Calculated properties

NbV4N5 [R-3m] by r2SCAN meta-GGA => density of electronic states g(E) within roughly 0.2 eV on either side of the Fermi level 0.758 states/eV per atom